DFT results

r2SCAN meta-GGA predicts that rhombohedral Al₂CuLi₂ in R-3m has an absorption cross section per particle volume (C_abs/V) for a small sphere immersed in water, 400 to 700 nm of 10 μm²/μm³ and an absorption cross section per particle volume (C_abs/V) for a small sphere immersed in water, 700 to 1350 nm of 9.4 μm²/μm³.